DFT results

| crystal | symmetry | theory | result |
|---|---|---|---|
| cubic WMgRa2O6 | No. 225 | r²SCAN | W–O nearest-neighbor distance 1.94 Å; Mg–O nearest-neighbor distance 2.18 Å; Ra–O nearest-neighbor distance 2.92 Å |
| orthorhombic CoMnB2 | No. 31 | r²SCAN | minimum B–B interatomic distance 1.81 Å; Co–B nearest-neighbor distance 2.10 Å; Mn–B nearest-neighbor distance 2.17 Å |
| orthorhombic MnNa3OS3 | No. 36 | r²SCAN | Mn–O nearest-neighbor distance 1.65 Å; Mn–S nearest-neighbor distance 2.11 Å; Na–O nearest-neighbor distance 2.27 Å |
| orthorhombic ZnPtSi | No. 62 | r²SCAN | Pt–Si nearest-neighbor distance 2.39 Å; minimum Zn–Zn interatomic distance 2.60 Å |
| MnRhP | Pnma | r²SCAN | Rh–P nearest-neighbor distance 2.29 Å; Mn–P nearest-neighbor distance 2.50 Å |
| Na3Th2NpN6 | C2/m | r²SCAN | Np–N nearest-neighbor distance 2.14 Å; Th–N nearest-neighbor distance 2.43 Å; Na–N nearest-neighbor distance 2.56 Å |
| tetragonal Al2Fe9Nb | No. 123 | r²SCAN | Fe–Al nearest-neighbor distance 2.54 Å; minimum Fe–Fe interatomic distance 2.54 Å; Nb–Fe nearest-neighbor distance 2.54 Å |
| triclinic Co3VNb | No. 2 | r²SCAN | V–Co nearest-neighbor distance 2.34 Å; minimum Co–Co interatomic distance 2.36 Å; Nb–Co nearest-neighbor distance 2.60 Å |
| BaNH | Cmcm | r²SCAN | N–H nearest-neighbor distance 1.04 Å; Ba–N nearest-neighbor distance 2.54 Å |
| NaBiPd2F8 | I422 | r²SCAN | Pd–F nearest-neighbor distance 1.99 Å; Bi–F nearest-neighbor distance 2.37 Å; Na–F nearest-neighbor distance 2.42 Å |
| tetragonal MnSr2Te2F2 | No. 115 | r²SCAN | Sr–F nearest-neighbor distance 2.51 Å; Mn–Te nearest-neighbor distance 2.72 Å |
| monoclinic ErTlP2Se6 | No. 4 | r²SCAN+rVV10 | P–Se nearest-neighbor distance 2.13 Å; Er–Se nearest-neighbor distance 2.92 Å; Tl–Se nearest-neighbor distance 3.21 Å |
| CsTmMgS3 | Cmcm | r²SCAN+rVV10 | Mg–S nearest-neighbor distance 2.39 Å; Tm–S nearest-neighbor distance 2.72 Å; Cs–S nearest-neighbor distance 3.52 Å |
| monoclinic In3Se4 | No. 12 | r²SCAN+rVV10 | In–Se nearest-neighbor distance 2.69 Å |
| rhombohedral BiSbSeBr | No. 166 | r²SCAN+rVV10 | Bi–Se nearest-neighbor distance 2.84 Å; minimum Sb–Sb interatomic distance 2.87 Å; Bi–Br nearest-neighbor distance 3.06 Å |
| orthorhombic selenium monosulfide (SeS) | No. 19 | r²SCAN+rVV10 | Se–S nearest-neighbor distance 2.17 Å |
| SrNi2Zn2 | Fddd | r²SCAN | Ni–Zn nearest-neighbor distance 2.37 Å; Sr–Ni nearest-neighbor distance 3.06 Å |
| hexagonal PdYAs | No. 186 | r²SCAN | Pd–As nearest-neighbor distance 2.51 Å; Y–As nearest-neighbor distance 3.00 Å |
| BaIrAl2 | R-3m | r²SCAN | Ir–Al nearest-neighbor distance 2.54 Å; Ba–Al nearest-neighbor distance 3.48 Å |
| Ba3Rh2Hg2 | C2/m | r²SCAN | minimum Rh–Rh interatomic distance 2.51 Å; Rh–Hg nearest-neighbor distance 2.74 Å; Ba–Rh nearest-neighbor distance 3.16 Å |
| orthorhombic GaSm3O6 | No. 36 | r²SCAN | Ga–O nearest-neighbor distance 1.84 Å; Sm–O nearest-neighbor distance 2.26 Å |
| orthorhombic PaRb3S4 | No. 65 | r²SCAN+rVV10 | Pa–S nearest-neighbor distance 2.54 Å; Rb–S nearest-neighbor distance 3.19 Å |
| alpha-caesium tetraiodocadmate | No. 11 | r²SCAN+rVV10 | Cd–I nearest-neighbor distance 2.77 Å; Cs–I nearest-neighbor distance 3.79 Å |
| cubic ZnNi3 | No. 221 | r²SCAN | minimum Ni–Ni interatomic distance 2.50 Å; Ni–Zn nearest-neighbor distance 2.50 Å |